Simulation summary

According to DFT-HSE06, the sodium scandium molybdenum oxide Na2Sc2MoO6 (C2/m) has a theoretical Eg^dir of 1.70 eV.